HISS predicts that a rhodium interstitial defect in gallium(III) arsenide (net spin 1 μB at charge 0 and 0 μB at charge -1) (remark: such values missed their lab check) has a relaxation energy (charge 0, from the geometry of charge -1) of 0.44 eV and a relaxation energy (charge -1, from the geometry of charge 0) of 0.58 eV.